{"compound": "CaO11V4", "space_group": "C2/m, #12", "method": "Boltzmann equation in the hybrid HSE06", "remark": "relaxed again to an a axis 6% longer than its try's", "HSE06 average phonon linewidth-to-frequency ratio at room temperature [%]": 8.8}
{"compound": "KSe3", "space_group": "C2/m, #12", "method": "r²SCAN", "cell volume per atom [Å^3/atom]": 30.4}
{"compound": "Na6Cu3Ti2GeO12", "space_group": "C2/m", "method": "r²SCANh", "cell volume per atom [Å^3/atom]": 10.4}
{"compound": "MoSe2", "space_group": "P-6m2, #187", "system": "carriers: electrons", "method": "a model fitted to full electron-phonon transport (PBEsol, on bands fitted to HSE06's, with spin-orbit coupling)", "optimal orientation-averaged n-type S²σ from a model fitted to full e-ph matrix elements [μW/(cm K²)]": 31}
{"compound": "HgGe5Si2As2", "space_group": "I-4m2", "method": "HSE", "theoretical band gap [eV]": 0.00}
{"compound": "YZr2N3", "space_group": "P-3m1", "method": "r²SCAN", "shear elastic modulus [GPa]": 157, "tensile modulus [GPa]": 385}
{"compound": "Co3Mn10N13", "space_group": "R3m", "method": "r²SCAN", "largest atom-resolved magnetic moment [μ_B]": 3.36, "magnetisation μ_0M [T]": 0.00, "magnitude of the spin polarisation of the Fermi-level density of states [%]": 0.00, "energy gain of the FM state over the most stable alternative spin configuration [meV per magnetic atom]": -80}
{"compound": "RbSbTe4", "space_group": "P-1", "system": "temperature: 300", "method": "Boltzmann equation in r²SCAN+rVV10", "average lattice thermal conductivity at room temperature (r2SCAN+rVV10) [W/mK]": 0.47, "lattice thermal conductivity along the least conductive direction at room temperature (BTE, r2SCAN) [W/mK]": 0.29, "ratio of maximum to minimum directional lattice thermal conductivity at room temperature from the Boltzmann transport equation with the r2SCAN functional": 2.13, "average relative linewidth ⟨Γ/ω⟩ at room temperature from the r2SCAN phonon Boltzmann equation [%]": 4.46, "wave-like tunneling fraction of the lattice thermal conductivity at room temperature from the Boltzmann transport equation with r2SCAN [%]": 23.87}
{"compound": "O2V", "space_group": "P2_1/c, #14", "method": "r²SCAN", "ρ_calc [g/cm³]": 4.72, "energy relative to competing phases [meV/atom]": 14, "cohesive energy E_c [eV/atom]": 6.07, "DOS(E_F) [per eV per atom]": 0.22, "experiment": "O2V (monoclinic, P21/c): cohesive energy = 5.9241 eV per atom (0 K); O2V (C4 (rutile type), P42/mnm): density = 4.65 g/cm³"}
{"compound": "CaHf12Li3N16", "space_group": "Im-3m, #229", "method": "r²SCAN", "compression modulus [GPa]": 251}
{"compound": "TiW3", "space_group": "Fm-3m, #225", "method": "Eliashberg theory (on r²SCAN's linear response, with PBEsol's spin-orbit correction)", "λ⟨ω²⟩ (r2SCAN, with any SOC correction) [meV²]": 180, "logarithmic average phonon frequency ω_log [meV]": 18.3}
{"compound": "pyrochlore Ca2O7Ta2", "method": "G0W0@r²SCAN, before the exciton", "theoretical G₀W₀ quasiparticle gap (excitonic effects neglected) [eV]": 4.62}
{"compound": "Mg4O3Sc4", "space_group": "F-43m, #216", "system": "(111) face", "method": "r²SCAN+rVV10", "E_surf [J/m2]": 0.79}
{"compound": "La2LiMg3", "space_group": "R-3m, #166", "method": "r²SCAN", "shear elastic modulus [GPa]": 16, "tensile modulus [GPa]": 40}
{"compound": "chalcopyrite CaGeN2", "method": "HSE", "theoretical minimum direct band gap [eV]": 4.00, "theoretical SOC-corrected band gap [eV]": 4.00}
{"compound": "CaGa2O4", "space_group": "P2/m, #10", "method": "r²SCAN", "ρ_calc [g/cm³]": 4.91, "energy relative to competing phases [meV/atom]": 89, "cohesive energy E_c [eV/atom]": 5.07}
{"compound": "KSbTe2", "space_group": "Fd-3m, #227", "method": "r²SCAN", "compression modulus [GPa]": 31}
{"compound": "FNO2", "space_group": "Fdd2, #43", "method": "r²SCAN+rVV10", "ΔH_f [eV/atom]": -0.53}
{"compound": "SrW2O6", "space_group": "Pbcn", "method": "r²SCAN+U", "cell volume per atom [Å^3/atom]": 13.1}
{"compound": "CuGeRu4VW", "space_group": "P4/mmm, #123", "method": "r²SCAN", "ΔH_f [eV/atom]": -0.16}
{"compound": "LaRu2Sn2", "space_group": "P4/nmm, #129", "system": "(100) face", "method": "r²SCAN", "WF [eV]": 3.96}
{"compound": "AsCd2In6P9Sn2", "space_group": "P1, #1", "system": "(012) face", "method": "r²SCAN+rVV10", "E_surf [J/m2]": 0.84}
{"compound": "AlB4Co", "space_group": "Cmmm, #65", "method": "r²SCAN", "ΔH_f [eV/atom]": 0.03}
{"compound": "CRe3", "space_group": "R-3c, #167", "method": "r²SCAN, with independent particles", "film k at 365 nm": 3.12, "thin-film refractive index (n) at λ = 365 nm": 3.30}